Computed values

Q: What does hybrid DFT (HSE06) give for a CdPb$_2$SeTe$_2$(110) slab (C2/m) (film 12.5 angstroms in thickness)?
A: The average nearest-neighbor distance is 2.825 Å, the film thickness (nucleus to nucleus) is 11.36 Å and the shortest interatomic distance is 2.687 Å.

Task: estimate the hybrid DFT (HSE06) result for a B$_2$C$_2$Mg(001) slab (Pnnm) (film 9.7 angstroms in thickness).
Answer: average nearest-neighbor distance 1.646 Å, film thickness (nucleus to nucleus) 8.953 Å and shortest interatomic distance 1.397 Å